Simulation summary

With DFT (r2SCAN), we obtain for Ta4Ga2C in Fd-3m a net magnetic moment μ of 0.00 μB/atom.